formula & symmetry & case & theory & remark & result & experiment \\
\hline
gallium aluminum arsenide (Ga$_3$AlAs$_4$) & Pm, #6 & +1% biaxial strain in the (001) plane & BLYP+D3 & - & calculated minimum direct energy gap 0.566 eV & Ga0.75Al0.25As (alloy, F-43m): band gap 1.81 eV (film, 300 K, direct, reflectivity) \\
Mn-Fe compound Mn$_2$Fe$_3$ & Fmmm, #69 & -3.6% biaxial strain in the (001) plane & MEAM (force field) & - & volume 11.4 Å³/atom & - \\
iridium ruthenium silicide (IrRuSi$_2$) & Pmn2$_1$, #31 & - & MACE-MPA-0 (machine-learned potential) & - & B$_0$ 229 GPa & - \\
strontium aluminum tin oxide (SrAl$_2$SnO$_6$) & I$\bar{4}$2m, #121 & at 4 GPa & DFT (PBEsol) & - & volume 10.1 Å³/atom & - \\
PbSrGe$_2$O$_6$ & P4/mmm, #123 & - & DFT (PBE) & - & ΔH$_f$ -1.72 eV atom⁻¹ & - \\
BiSbTe$_3$ & - & 2D sheet, +0.8% biaxial strain in its plane & PBEsol+D3 & - & E$_{strained}$ − E$_{unstrained}$ 0.824 meV per atom; avg. in-plane σ$_{2D}$ (tension > 0) 0.624 N/m & - \\
scandium indium nitride (ScIn$_3$N$_4$) & P3m1, #156 & - & DFT (PBEsol) & without LO-TO splitting & highest optical phonon frequency at Γ 615 1/cm & - \\
Sr-Pt-Cd compound Sr$_2$Pt$_5$Cd$_5$ & P$\bar{6}$m2, #187 & - & DFT (PBE) & - & ΔH$_f$ -0.46 eV atom⁻¹ & - \\
lithium silver chloride (LiAgCl$_2$) & R$\bar{3}$m, #166 & -1% uniaxial strain along [0001] & r2SCAN meta-GGA & - & harmonic mean of the directional hole effective masses 1.077 mₑ; E$_{strained}$ − E$_{unstrained}$ 0.232 meV per atom; uniaxial stress (tension positive) -0.383 GPa & - \\
Ta3W3Al2C4 & P-3m1 & - & DFT (PBE) & without LO-TO splitting & highest optical phonon frequency at Γ 690 1/cm & - \\
Co3Sn2S2 & R-3m & spins alternating (0001) planes & DFT (PBE) & doubtful: it includes the strain energy of another functional's geometry & E − E(FM start) 12.25 meV per Co atom & - \\
CdZnSSe & P3m1, #156 & - & PBE+D4 & without LO-TO splitting & highest optical phonon frequency at Γ 294 1/cm & - \\